Calculated properties

When V2IClF4 (Pmma) is calculated with r2SCAN+U+rVV10, the G is 18.3 GPa and the modulus of elasticity in tension is 46.6 GPa.
We ran r²SCAN on orthorhombic Zr2GeO6 (Pbcn) and found that its G is 87 GPa and its modulus of elasticity in tension is 226 GPa.
When orthorhombic AuLaO3 (Pbcm) is calculated with r²SCAN, the G is 51 GPa and the modulus of elasticity in tension is 133 GPa.
We ran r2SCAN+rVV10 on cubic In2RhNi (Fm-3m) and found that its G is 30.7 GPa and its modulus of elasticity in tension is 86.6 GPa.